Calculations on LiCoTe [P4/nmm] with DFT-r2SCAN yield a maximum local magnetic moment of 1.87 μ_B, a net magnetization of 0.00 T, a modulus of the electron spin polarization P(EF) of 0.00 % and a lowest energy among non-FM spin configurations, referenced to FM of -10 meV per magnetic atom.

Calculations on Li17MgFe18Se20S16 [I-4] with r²SCAN+rVV10 yield a maximum local magnetic moment of 3.47 μ_B, a net magnetization of 0.01 T, a modulus of the electron spin polarization P(EF) of 43 % and a lowest energy among non-FM spin configurations, referenced to FM of -433 meV per magnetic atom.